## reaction step from MoF$_{6}$* and SiH$_{3}$* to MoF$_{5}$* and SiH$_{3}$F* on the Mo(110) facet
r2SCAN+rVV10//rev-vdW-DF2 results
remark: this method puts whole depositions too far uphill; an adsorbed state has a lower form, perhaps behind a barrier
reaction energy relative to isolated adsorbed species, without coadsorbate interactions: -2.09 eV

## SiH$_{3}$SiH$_{2}$SiH$_{2}$* → SiH$_{3}$SiH$_{2}$* + SiH$_{2}$* on the Sc/Si-terminated ScSi(010) surface (lattice parameters c < a < b)
optB88-vdW//rev-vdW-DF2 results
remark: not checked against measurements; the program warned about an electronic state
reaction energy relative to isolated adsorbed species, without coadsorbate interactions: -0.43 eV